First-principles data

Within MEAM (force field), a PdCo(100) slab (#12) (4.4 Å film) is found to have a specific surface energy of 1.82 J/m2.